Computed values

| compound | space group | system | theory | result |
|---|---|---|---|---|
| ZnHg₃S₃Te | Pmm2 | lattice parameters set to CdHg₃S₃Te values | PBEsol | density of states N(E) averaged over approximately EF ± 0.2 eV 0.435 states/eV per atom |
| Ti₅RuAlC₃ | R3m | +2% uniaxial strain parallel to [0001] | r2SCAN | density of states N(E) averaged over approximately EF ± 0.2 eV 0.439 states/eV per atom; strain energy 4.738 meV atom⁻¹; uniaxial normal stress (compression negative) 5.937 GPa |